DFT results

r²SCAN+rVV10 predicts that Ge in place of Al at the 180° domain wall on (10-10) in wurtzite AlN (the zigzag inversion boundary IDB*, charge +1, one defect per 93 Å² of wall) has a distance from Ge to its nearest bonded neighbor at the lowest-energy domain-wall site of 1.87 Å, a Bader partial charge of the germanium atom at its most favorable site at the domain wall of 2.08 e, a shortest Ge bond length in the preferred domain of 1.87 Å and a Bader charge on Ge in the energetically favoured domain of 2.08 e.